Relaxed structures from a DFT study of these cases:
- an S vacancy with added F near the interface of amorphous HfO2 on monolayer MoS2
- an S vacancy near the interface of amorphous HfO2 on monolayer MoS2

They can include metastable forms and reference structures, such as a clean host or a free molecule. Learned potentials proposed many of the starting structures, and made any amorphous part.

A periodic cell (FH8Hf46Mo16O96S32, charge +1), relaxed in r2SCAN+rVV10:
199
Lattice="12.6898 0 0 0 10.9897 0 0 0 19.6023" pbc="T T T"
S 1.693 1.341 1.532
S 7.977 1.337 1.474
S 11.209 1.34 1.476
S 0.114 4.08 1.505
S 6.388 4.098 1.54
S 9.594 4.075 1.481
S 1.698 6.827 1.546
S 7.974 6.832 1.522
S 11.192 6.818 1.474
S 0.118 9.572 1.49
S 9.604 9.575 1.484
S 4.821 1.351 1.567
S 3.265 4.094 1.594
S 4.814 6.853 1.618
S 3.275 9.586 1.57
S 6.408 9.576 1.568
Mo 9.602 0.421 3
Mo 8.006 3.171 3.037
Mo 11.187 3.174 3.036
Mo 9.591 5.912 3.026
Mo 11.196 8.66 3.021
Mo 0.082 0.415 3.054
Mo 3.247 0.429 3.126
Mo 6.427 0.428 3.09
Mo 1.665 3.163 3.108
Mo 4.844 3.172 3.135
Mo 0.079 5.911 3.056
Mo 3.249 5.919 3.15
Mo 6.42 5.919 3.111
Mo 1.671 8.657 3.089
Mo 4.841 8.67 3.149
Mo 8.02 8.667 3.075
S 8.061 1.335 4.548
S 1.631 1.329 4.627
S 11.155 1.335 4.573
S 0.051 4.091 4.613
S 6.464 4.08 4.649
S 9.601 4.087 4.587
S 8.041 6.833 4.626
S 11.162 6.828 4.562
S 0.065 9.568 4.592
S 9.629 9.59 4.581
S 4.854 1.333 4.673
S 3.245 4.076 4.691
S 1.632 6.83 4.657
S 4.856 6.827 4.696
S 3.234 9.575 4.673
S 6.465 9.592 4.667
F 7.114 2.015 6.862
H 11.089 7.37 7.12
H 8.295 0.603 7.216
O 2.371 1.968 7.163
O 12.112 2.576 7.201
O 11.802 10.54 7.197
O 9.091 0.049 7.315
H 9.955 3.525 7.414
H 6.206 5.477 7.391
O 12.018 7.46 7.366
O 6.6 6.357 7.521
O 3.496 6.725 7.486
O 1.467 4.783 7.552
Hf 10.812 1.181 7.665
O 5.104 3.988 7.66
O 4.166 9.77 7.82
O 9.491 2.892 7.993
O 1.763 9.716 7.959
Hf 3.438 4.867 8.197
Hf 2.91 0.442 8.32
O 4.898 1.062 8.345
Hf 1 2.868 8.321
O 10.938 5.026 8.392
O 7.434 9.051 8.431
Hf 12.512 9.223 8.428
Hf 6.235 2.61 8.532
Hf 0.007 5.818 8.598
Hf 3.139 8.205 8.676
Hf 5.818 10.223 8.879
O 1.184 7.497 9.087
Hf 7.085 7.141 9.224
O 7.348 0.674 9.252
O 0.881 1.118 9.27
O 8.936 6.372 9.44
O 10.543 8.802 9.357
Hf 8.986 10.105 9.375
O 10.522 0.608 9.534
O 2.903 3.237 9.477
O 7.362 4.231 9.453
Hf 9.471 4.342 9.625
O 5.163 8.099 9.586
O 0.585 4.262 9.957
O 3.469 5.675 10.058
O 2.986 0.128 10.321
O 12.055 6.547 10.45
O 0.302 9.684 10.367
O 5.78 2.527 10.55
O 11.058 3.175 10.6
O 2.938 8.268 10.837
O 8.3 8.554 10.802
O 5.634 10.588 10.804
Hf 10.064 7.332 10.918
O 8.477 2.67 11.05
O 6.386 6.193 10.974
Hf 1.01 0.502 11.19
Hf 0.755 7.914 11.21
Hf 2.686 4.04 11.336
O 8.766 10.938 11.289
Hf 6.972 1.092 11.383
Hf 10.21 1.563 11.352
O 10.135 5.326 11.403
Hf 4.501 6.88 11.351
Hf 6.688 4.148 11.477
Hf 12.062 4.687 11.654
Hf 3.885 10.136 11.85
O 1.634 2.327 12.04
O 1.367 5.537 11.959
O 4.687 4.464 12.144
O 11.487 8.264 12.119
O 11.935 0.761 12.261
O 5.155 8.571 12.45
O 1.917 10.256 12.504
Hf 8.129 9.326 12.73
O 6.683 2.474 13.02
O 8.02 4.708 12.999
O 9.132 7.412 12.956
O 4.357 0.552 13.097
O 1.343 7.916 13.079
O 3.619 6.614 13.223
O 7.012 10.918 13.154
O 9.687 1.694 13.325
O 12.182 3.598 13.375
O 9.818 9.847 13.53
O 2.642 4.047 13.61
O 12.063 6.169 13.656
Hf 1.653 6.097 14.008
Hf 10.921 7.961 14.04
Hf 1.198 2.612 14.124
Hf 11.052 0.361 14.176
Hf 8.399 3.046 14.241
O 5.886 6.005 14.185
Hf 4.941 7.83 14.338
Hf 5.757 0.908 14.417
Hf 4.492 4.52 14.389
Hf 7.928 6.304 14.363
O 7.09 8.357 14.393
Hf 1.476 9.479 14.406
O 12.118 9.586 14.587
O 1.576 0.564 14.675
O 3.438 9.133 14.845
O 4.663 2.557 15.086
O 9.87 6.215 15.119
Hf 11.435 4.806 15.176
O 0.805 4.576 15.316
O 12.322 1.787 15.36
O 1.276 7.548 15.414
O 7.404 1.816 15.505
O 10.052 3.304 15.458
O 7.697 4.554 15.49
O 3.266 5.755 15.506
O 5.613 10.312 15.657
O 10.05 0.571 15.85
O 9.758 8.766 15.909
O 2.15 2.626 16.096
O 11.859 6.593 16.409
O 5.138 7.824 16.374
O 7.729 6.95 16.468
O 5.176 4.525 16.599
Hf 6.996 8.93 16.581
Hf 1.17 0.751 16.723
O 1.527 9.703 16.668
Hf 3.788 9.537 16.855
Hf 11.108 2.123 17.044
Hf 4.126 2.51 17.058
Hf 10.032 7.147 17.096
O 11.713 4.12 17.167
O 7.96 10.569 17.217
O 3.241 0.563 17.286
Hf 1.11 4.016 17.285
Hf 7.08 5.096 17.302
Hf 0.698 7.756 17.258
O 11.957 0.154 17.427
Hf 3.686 6.005 17.442
Hf 10.138 10.217 17.393
Hf 7.645 1.599 17.466
O 2.962 7.936 17.822
O 5.699 1.62 17.887
O 1.493 5.952 17.874
O 0.439 2.248 18.025
O 11.465 8.495 17.957
O 7.728 3.475 18.145
O 3.133 4.022 18.064
O 9.64 1.319 18.228
O 9.06 5.692 18.237
O 5.547 9.471 18.157
O 8.792 8.52 18.271
O 5.565 6.139 18.518
H 5.754 10.354 18.501
H 9.442 4.869 18.565
H 5.722 7.031 18.855
H 8.636 8.257 19.183

A periodic cell (FH8Hf46Mo16O96S32, charge +1), relaxed in HSE06+D3(BJ):
199
Lattice="12.6898 0 0 0 10.9897 0 0 0 19.6023" pbc="T T T"
S 1.395 1.414 1.498
S 4.567 1.423 1.537
S 7.781 1.423 1.457
S 10.95 1.422 1.503
S 9.364 4.149 1.496
S 2.977 4.189 1.522
S 6.176 4.193 1.481
S 12.532 4.15 1.507
S 1.416 6.903 1.504
S 4.562 6.928 1.546
S 7.756 6.905 1.485
S 10.944 6.891 1.473
S 2.999 9.645 1.493
S 6.177 9.631 1.496
S 9.363 9.673 1.498
S 12.539 9.66 1.477
Mo 2.932 0.463 3.046
Mo 6.239 0.467 3.004
Mo 9.351 0.513 3.018
Mo 12.514 0.49 3.041
Mo 7.756 3.25 3.011
Mo 10.941 3.245 3.047
Mo 4.591 3.328 3.034
Mo 6.183 6.007 3.04
Mo 9.346 5.992 3.014
Mo 12.521 5.988 3.035
Mo 1.418 8.729 3.033
Mo 7.762 8.729 3.022
Mo 10.955 8.729 3.002
Mo 1.416 3.236 3.063
Mo 2.985 6.002 3.07
Mo 4.587 8.757 3.057
S 4.607 1.417 4.333
S 10.92 6.905 4.543
S 9.367 9.638 4.521
S 1.373 1.396 4.591
S 7.774 1.424 4.556
S 10.914 1.407 4.575
S 2.997 4.178 4.608
S 6.198 4.189 4.573
S 9.338 4.167 4.561
S 12.517 4.169 4.587
S 1.397 6.912 4.594
S 4.597 6.922 4.595
S 7.777 6.914 4.568
S 2.98 9.635 4.594
S 12.52 9.631 4.554
S 6.202 9.651 4.581
F 4.758 1.388 5.886
H 9.057 10.108 6.688
H 11.183 7.425 7.038
O 2.423 2.012 7.221
H 9.024 3.411 7.164
O 11.835 10.645 7.24
O 12.028 2.562 7.314
O 9.1 10.809 7.341
O 12.085 7.513 7.353
H 6.273 5.434 7.459
O 6.702 6.298 7.548
Hf 10.691 1.191 7.577
O 1.558 4.764 7.612
O 3.592 6.626 7.638
O 5.282 3.877 7.798
O 4.255 9.814 7.831
O 8.944 2.803 7.911
O 1.851 9.783 7.953
Hf 0.994 2.859 8.338
Hf 3.555 4.736 8.299
O 10.964 5.011 8.337
Hf 3.027 0.519 8.353
O 5.098 1.096 8.356
Hf 12.603 9.287 8.402
O 7.512 8.994 8.49
Hf 0.057 5.823 8.573
Hf 3.199 8.233 8.629
Hf 6.534 2.592 8.699
Hf 5.918 10.22 8.882
O 1.238 7.528 9.05
O 7.45 0.674 9.261
O 1.005 1.12 9.308
Hf 7.162 7.064 9.262
O 9.055 6.424 9.441
O 10.654 8.838 9.397
Hf 9.053 10.06 9.415
O 10.439 0.701 9.459
O 2.914 3.206 9.584
O 7.45 4.359 9.573
Hf 9.578 4.402 9.614
O 5.251 8.093 9.572
O 0.504 4.256 9.878
O 3.676 5.528 10.182
O 3.112 0.163 10.349
O 0.388 9.713 10.351
O 12.169 6.547 10.455
O 5.909 2.539 10.56
O 11.065 3.185 10.594
O 3.01 8.278 10.748
O 5.748 10.566 10.812
Hf 10.18 7.347 10.938
O 8.412 8.538 10.854
O 8.513 2.632 11.051
O 6.447 6.212 11.071
Hf 1.123 0.515 11.203
Hf 0.835 7.955 11.177
Hf 10.267 1.562 11.343
Hf 4.574 6.978 11.295
O 8.837 10.924 11.322
O 10.231 5.342 11.375
Hf 7.067 1.061 11.454
Hf 2.931 3.969 11.471
Hf 6.819 4.157 11.576
Hf 12.169 4.666 11.64
Hf 3.996 10.194 11.889
O 1.484 5.376 11.971
O 1.766 2.286 12.106
O 11.603 8.261 12.126
O 12.009 0.759 12.215
O 4.865 4.229 12.309
O 5.175 8.59 12.499
O 2.022 10.222 12.492
Hf 8.24 9.296 12.771
O 9.249 7.397 12.994
O 1.483 7.864 13.029
O 4.513 0.628 13.07
O 6.834 2.427 13.069
O 8.171 4.676 13.052
O 3.733 6.526 13.134
O 7.109 10.872 13.197
O 9.784 1.686 13.32
O 12.286 3.574 13.373
O 9.931 9.827 13.534
O 2.767 4.007 13.696
O 12.172 6.145 13.652
Hf 1.764 6.057 13.982
Hf 11.161 0.348 14.149
Hf 1.298 2.586 14.148
Hf 11.034 7.941 14.053
O 6.005 5.949 14.203
Hf 8.522 3.018 14.298
Hf 4.992 7.728 14.337
Hf 4.623 4.461 14.449
Hf 8.038 6.289 14.407
O 7.158 8.316 14.395
Hf 1.578 9.435 14.387
Hf 5.883 0.896 14.459
O 12.233 9.579 14.547
O 1.675 0.522 14.676
O 3.538 9.096 14.837
O 9.986 6.184 15.138
O 4.775 2.502 15.158
Hf 11.555 4.781 15.174
O 0.921 4.549 15.323
O 12.427 1.752 15.358
O 1.341 7.522 15.374
O 10.174 3.276 15.467
O 7.804 4.538 15.527
O 3.426 5.833 15.468
O 7.508 1.795 15.557
O 5.688 10.314 15.684
O 10.171 0.534 15.827
O 9.93 8.714 15.89
O 2.242 2.576 16.116
O 11.977 6.526 16.431
O 5.222 7.811 16.364
O 7.826 6.946 16.485
O 5.268 4.51 16.616
Hf 7.049 8.912 16.572
O 1.627 9.662 16.646
Hf 1.26 0.707 16.719
Hf 3.87 9.501 16.845
Hf 11.211 2.082 17.04
Hf 4.212 2.441 17.109
Hf 10.166 7.114 17.11
O 11.822 4.071 17.163
Hf 0.812 7.713 17.241
O 8.06 10.524 17.191
O 3.317 0.52 17.315
Hf 1.204 3.971 17.29
Hf 7.18 5.077 17.331
O 12.054 0.122 17.429
Hf 3.782 5.975 17.439
Hf 10.246 10.181 17.359
Hf 7.732 1.557 17.518
O 3.047 7.903 17.81
O 5.784 1.565 17.949
O 1.619 5.908 17.855
O 11.611 8.451 17.942
O 0.534 2.204 18.022
O 3.231 3.984 18.054
O 5.626 9.45 18.147
O 9.726 1.286 18.205
O 7.79 3.444 18.163
O 9.159 5.66 18.231
O 8.973 8.509 18.271
O 5.649 6.12 18.524
H 5.813 10.342 18.468
H 9.537 4.849 18.577
H 5.803 6.989 18.904
H 8.852 8.328 19.202

A periodic cell (FH8Hf46Mo16O96S32, charge -1), relaxed in HSE06+D3(BJ):
199
Lattice="12.6898 0 0 0 10.9897 0 0 0 19.6023" pbc="T T T"
S 1.566 1.387 1.505
S 4.705 1.397 1.524
S 7.871 1.38 1.464
S 11.09 1.391 1.479
S 6.284 4.137 1.513
S 9.487 4.118 1.478
S 12.675 4.126 1.493
S 1.569 6.875 1.512
S 7.869 6.879 1.497
S 11.075 6.861 1.465
S 3.155 9.638 1.521
S 6.297 9.625 1.529
S 9.489 9.629 1.476
S 12.685 9.626 1.467
S 3.14 4.138 1.552
S 4.697 6.906 1.571
Mo 6.306 0.47 3.038
Mo 9.486 0.466 2.986
Mo 12.659 0.459 3.019
Mo 7.895 3.215 3.009
Mo 11.073 3.219 3.023
Mo 9.475 5.957 3.002
Mo 12.658 5.96 3.024
Mo 1.558 8.709 3.034
Mo 7.902 8.712 3.032
Mo 11.082 8.706 2.988
Mo 3.131 0.474 3.063
Mo 1.547 3.211 3.06
Mo 4.725 3.219 3.074
Mo 3.13 5.966 3.083
Mo 6.305 5.966 3.056
Mo 4.724 8.725 3.084
S 7.923 1.371 4.514
S 11.046 1.374 4.548
S 11.049 6.879 4.524
S 9.508 9.624 4.532
S 12.653 9.611 4.54
S 1.518 1.368 4.574
S 4.729 1.38 4.601
S 3.133 4.127 4.617
S 6.335 4.131 4.582
S 9.478 4.133 4.551
S 12.639 4.141 4.572
S 1.53 6.886 4.59
S 4.732 6.882 4.615
S 7.914 6.881 4.568
S 3.119 9.631 4.603
S 6.336 9.638 4.598
H 11.32 7.343 6.885
F 7.304 2.299 6.983
H 8.326 0.444 7.167
O 2.433 1.925 7.21
O 11.85 10.533 7.239
O 12.19 2.55 7.261
O 9.156 10.979 7.334
H 6.238 5.463 7.377
O 12.155 7.443 7.351
O 6.627 6.332 7.546
O 3.526 6.721 7.52
Hf 10.867 1.195 7.643
H 8.674 2.698 7.592
O 1.522 4.756 7.579
O 5.114 3.991 7.686
O 4.208 9.727 7.849
O 1.803 9.671 7.982
O 9.514 2.8 8.071
Hf 3.468 4.88 8.221
Hf 2.935 0.39 8.316
O 4.941 1.012 8.321
Hf 1.09 2.836 8.329
O 11.014 5.031 8.405
O 7.477 9.034 8.447
Hf 12.547 9.205 8.434
Hf 6.162 2.6 8.588
Hf 0.068 5.802 8.599
Hf 3.178 8.184 8.71
Hf 5.86 10.189 8.893
O 1.233 7.471 9.137
Hf 7.13 7.12 9.223
O 7.366 0.649 9.254
O 0.973 1.093 9.299
O 8.974 6.354 9.429
O 10.59 8.77 9.363
Hf 9.048 10.087 9.368
O 10.574 0.58 9.527
O 2.981 3.253 9.518
O 7.414 4.179 9.462
Hf 9.545 4.33 9.548
O 5.215 8.071 9.612
O 0.646 4.238 9.984
O 3.501 5.683 10.089
O 3.047 0.087 10.328
O 0.354 9.661 10.382
O 12.103 6.52 10.458
O 5.805 2.509 10.591
O 11.081 3.161 10.576
O 8.36 8.53 10.81
O 5.681 10.557 10.816
Hf 10.11 7.299 10.907
O 2.998 8.247 10.868
O 6.444 6.163 10.972
O 8.496 2.626 11.099
Hf 1.071 0.476 11.201
Hf 0.797 7.889 11.224
Hf 10.241 1.547 11.328
Hf 2.724 4.039 11.35
O 8.808 10.914 11.279
Hf 7.02 1.065 11.39
O 10.175 5.301 11.38
Hf 4.565 6.847 11.371
Hf 6.766 4.124 11.478
Hf 12.098 4.665 11.634
Hf 3.935 10.102 11.855
O 1.397 5.529 11.979
O 1.693 2.303 12.056
O 11.53 8.227 12.112
O 11.979 0.757 12.237
O 4.747 4.467 12.15
O 5.207 8.542 12.461
O 1.975 10.236 12.516
Hf 8.183 9.302 12.728
O 6.727 2.445 13.037
O 8.07 4.686 13.011
O 9.178 7.392 12.962
O 4.422 0.517 13.099
O 1.397 7.897 13.089
O 3.674 6.591 13.242
O 7.072 10.896 13.153
O 9.746 1.676 13.312
O 12.237 3.596 13.363
O 9.871 9.827 13.51
O 2.689 4.036 13.611
O 12.111 6.165 13.69
Hf 1.692 6.082 14.016
Hf 10.96 7.95 14.033
Hf 11.107 0.347 14.148
Hf 1.242 2.6 14.119
Hf 8.452 3.02 14.237
O 5.94 5.999 14.187
Hf 4.996 7.82 14.346
Hf 5.812 0.891 14.412
Hf 4.537 4.52 14.386
Hf 7.982 6.286 14.376
O 7.145 8.334 14.397
Hf 1.519 9.456 14.411
O 12.169 9.575 14.547
O 1.611 0.538 14.671
O 3.476 9.096 14.85
O 4.707 2.537 15.071
O 9.93 6.207 15.128
Hf 11.485 4.79 15.186
O 12.368 1.769 15.335
O 0.852 4.547 15.313
O 10.104 3.289 15.437
O 1.282 7.531 15.419
O 7.46 1.795 15.506
O 7.752 4.537 15.484
O 3.303 5.739 15.508
O 5.655 10.269 15.627
O 10.114 0.54 15.82
O 9.863 8.729 15.887
O 2.192 2.597 16.081
O 5.173 7.804 16.38
O 11.912 6.513 16.482
O 7.773 6.936 16.466
O 5.22 4.512 16.563
Hf 7.014 8.908 16.594
Hf 1.219 0.727 16.711
O 1.571 9.679 16.665
Hf 3.821 9.506 16.855
Hf 11.158 2.084 17.024
Hf 4.171 2.481 17.038
Hf 10.096 7.13 17.108
O 11.766 4.064 17.154
O 8.011 10.536 17.169
O 3.282 0.538 17.262
Hf 1.157 3.982 17.28
Hf 7.136 5.068 17.3
Hf 0.749 7.718 17.274
O 12.006 0.134 17.403
Hf 3.728 5.972 17.444
Hf 10.192 10.195 17.364
Hf 7.69 1.565 17.469
O 2.99 7.904 17.806
O 5.738 1.583 17.852
O 1.558 5.911 17.87
O 11.528 8.479 17.937
O 0.494 2.212 18
O 3.182 3.986 18.03
O 7.767 3.44 18.115
O 5.572 9.493 18.131
O 9.682 1.281 18.184
O 9.098 5.663 18.208
O 8.867 8.514 18.25
O 5.602 6.04 18.501
H 5.753 10.379 18.467
H 9.47 4.885 18.631
H 5.75 6.764 19.113
H 8.734 8.35 19.184

A periodic cell (FH8Hf46Mo16O96S32, net moment 1 μB), relaxed in HSE06+D3(BJ):
199
Lattice="12.6898 0 0 0 10.9897 0 0 0 19.6023" pbc="T T T"
S 3.905 1.68 1.409
S 2.27 4.401 1.429
S 0.695 7.129 1.404
S 3.907 7.151 1.429
S 2.299 9.915 1.38
S 11.773 9.944 1.42
S 0.684 1.673 1.456
S 7.087 1.695 1.512
S 5.52 4.417 1.47
S 11.786 4.398 1.495
S 10.216 7.14 1.508
S 7.088 7.175 1.498
S 5.475 9.941 1.466
S 8.625 9.965 1.493
S 10.22 1.706 1.552
S 8.656 4.421 1.552
Mo 2.301 0.756 2.94
Mo 3.887 3.517 2.939
Mo 2.301 6.243 2.943
Mo 0.697 8.985 2.898
Mo 3.87 8.998 2.948
Mo 5.461 0.773 2.998
Mo 11.828 0.751 3.017
Mo 0.71 3.491 3.002
Mo 11.829 6.245 3.002
Mo 5.475 6.256 2.994
Mo 7.038 9.009 3.001
Mo 10.227 9.004 2.987
Mo 8.641 0.772 3.066
Mo 7.061 3.511 3.055
Mo 10.238 3.518 3.09
Mo 8.639 6.259 3.061
S 2.253 9.889 4.43
S 0.757 1.649 4.523
S 3.86 1.719 4.454
S 2.316 4.426 4.491
S 5.434 4.434 4.532
S 0.748 7.184 4.473
S 3.865 7.175 4.493
S 5.431 9.916 4.514
S 8.629 9.887 4.525
S 11.845 9.874 4.478
S 7.027 1.672 4.584
S 10.261 1.652 4.608
S 8.634 4.438 4.616
S 11.86 4.439 4.573
S 7.026 7.192 4.557
S 10.256 7.186 4.553
F 3.517 0.104 6.209
H 9.04 10.038 6.712
H 11.332 7.425 7.08
H 9.155 3.345 7.183
O 12.091 10.608 7.23
O 12.221 2.481 7.312
O 2.821 2.355 7.388
O 12.25 7.475 7.356
O 9.361 10.659 7.365
H 6.468 5.356 7.451
O 6.971 6.182 7.525
Hf 10.887 1.109 7.552
O 1.669 4.747 7.642
O 3.801 6.43 7.693
O 5.522 3.782 7.828
O 9.086 2.712 7.909
O 2.085 9.638 7.953
O 4.518 9.626 7.959
Hf 3.297 0.472 8.138
O 5.388 0.99 8.253
Hf 3.716 4.5 8.287
O 11.137 4.918 8.337
Hf 1.159 2.835 8.396
Hf 0.171 9.245 8.393
O 7.752 8.877 8.511
Hf 0.214 5.784 8.58
Hf 3.415 8.083 8.639
Hf 6.784 2.5 8.675
Hf 6.168 10.121 8.884
O 1.422 7.449 9.075
O 1.256 1.009 9.189
O 7.702 0.585 9.278
Hf 7.383 6.916 9.268
O 10.66 0.63 9.441
O 10.891 8.755 9.436
Hf 9.292 9.956 9.43
O 9.298 6.357 9.473
O 7.673 4.322 9.584
Hf 9.79 4.325 9.648
O 5.512 7.918 9.609
O 3.048 3.145 9.725
O 0.662 4.21 9.888
O 3.943 5.4 10.203
O 3.356 0.059 10.259
O 0.611 9.663 10.353
O 6.153 2.452 10.545
O 12.375 6.48 10.5
O 11.291 3.11 10.61
O 3.238 8.176 10.747
O 6.001 10.469 10.81
O 8.645 8.465 10.888
O 8.752 2.565 11.039
Hf 10.405 7.273 10.97
Hf 1.414 0.463 11.118
O 6.703 6.113 11.135
Hf 1.05 7.905 11.179
Hf 10.519 1.473 11.336
Hf 4.819 6.865 11.285
O 9.089 10.847 11.336
Hf 7.313 0.974 11.435
O 10.444 5.26 11.409
Hf 3.189 3.921 11.539
Hf 7.057 4.064 11.588
Hf 12.386 4.599 11.663
Hf 4.214 10.109 11.818
O 1.702 5.293 12
O 1.995 2.205 12.128
O 12.262 0.69 12.191
O 11.835 8.207 12.153
O 5.131 4.129 12.371
O 5.376 8.507 12.496
O 2.25 10.166 12.46
Hf 8.479 9.229 12.785
O 4.735 0.538 13.032
O 9.489 7.326 13.027
O 1.731 7.794 13.024
O 7.085 2.334 13.063
O 8.397 4.601 13.082
O 3.969 6.413 13.155
O 7.335 10.792 13.19
O 10.027 1.625 13.315
O 12.51 3.505 13.398
O 10.167 9.763 13.557
O 2.998 3.931 13.737
O 12.398 6.08 13.675
Hf 1.989 5.99 13.996
Hf 11.408 0.286 14.133
Hf 1.531 2.509 14.145
Hf 11.277 7.881 14.074
Hf 8.761 2.941 14.304
O 6.242 5.887 14.255
Hf 5.207 7.656 14.322
Hf 6.089 0.831 14.419
Hf 8.275 6.22 14.429
O 7.387 8.247 14.4
Hf 1.817 9.378 14.365
Hf 4.856 4.403 14.481
O 12.479 9.526 14.547
O 1.931 0.457 14.677
O 3.761 9.019 14.841
O 5.013 2.434 15.168
Hf 11.786 4.713 15.193
O 10.219 6.117 15.169
O 1.15 4.486 15.341
O 12.672 1.671 15.361
O 1.552 7.465 15.368
O 7.739 1.711 15.545
O 10.409 3.199 15.479
O 3.644 5.763 15.501
O 8.05 4.474 15.554
O 5.905 10.258 15.667
O 10.421 0.461 15.822
O 10.205 8.643 15.906
O 2.486 2.511 16.125
O 5.439 7.75 16.357
O 12.217 6.438 16.465
O 8.071 6.912 16.534
Hf 7.244 8.857 16.541
O 5.506 4.44 16.64
O 1.869 9.599 16.641
Hf 1.506 0.639 16.717
Hf 4.092 9.433 16.84
Hf 11.453 2.005 17.035
Hf 4.449 2.367 17.122
Hf 10.423 7.057 17.136
O 12.058 3.989 17.178
O 8.302 10.416 17.195
O 3.554 0.451 17.322
Hf 1.449 3.903 17.299
Hf 1.064 7.645 17.25
O 12.305 0.057 17.44
Hf 7.42 5.01 17.351
Hf 10.51 10.111 17.368
Hf 7.965 1.464 17.496
Hf 4.013 5.907 17.464
O 3.273 7.841 17.81
O 6.023 1.472 17.938
O 1.863 5.837 17.878
O 11.91 8.385 17.948
O 0.782 2.134 18.02
O 3.472 3.909 18.078
O 5.86 9.377 18.138
O 9.961 1.2 18.193
O 8.014 3.354 18.152
O 9.412 5.577 18.237
O 9.366 8.487 18.387
H 9.811 4.762 18.547
O 5.871 6.075 18.531
H 6.043 10.263 18.474
H 6.05 6.94 18.91
H 9.497 8.255 19.308
